First-principles data

slab model of the antipolar orthorhombic Pbca HfO2 (010) surface (free-standing, 6 cation layers), hkl in the 10.0 × 5.2 × 5.0 Å cell setting, 2 H2O/50 Å² adsorbed on each face by PBEsol on r²SCAN+rVV10 geometries (remark: the same calculation in r2SCAN+rVV10 missed its lab check; the bare film is only metastable) => reaction energy per H2O taken up by the bare film (negative if exothermic) -2.201 eV
H scission step BH2OC(CH3)(CHC(CH3)(O))* → BHOC(CH3)(CHC(CH3)(O))* + H* on the (100) facet of Ir by optB88-vdW//rev-vdW-DF2 (remark: not checked against measurements; a bond is so stretched that an adsorbate may be little more than its pieces; a lower, chelated state may have been missed) => ΔE of reaction with adsorbates at infinite separation -0.60 eV
one Sc atom filling a monovacancy 4.6 Å beneath the Ru(10-10) surface by rev-vdW-DF2 => vertical offset of Sc above the highest atoms of the clean substrate -4.57 Å, off-centre displacement of the scandium atom 0.02 Å, Sc–Ru NN distance 2.70 Å, Bader charge on Sc 1.34 e, Δr_max (host atoms) 0.07 Å
one F atom replacing one O atom in amorphous In-Zn oxide (In:Zn atomic ratio 5:1) by HSE06 (relaxed in HSE06) (remark: a learned potential made the glass; not checked against measurements; the sites that gave a value needn't be typical; some of the neutral vacancies are shallow in r2SCAN, and may ionise in a larger cell) => standard deviation over sites of the Fermi level, counted upwards from the conduction band minimum, at which the ion takes two electrons and parts into a neutral O vacancy and a distant ion (charge +1) 0.40 eV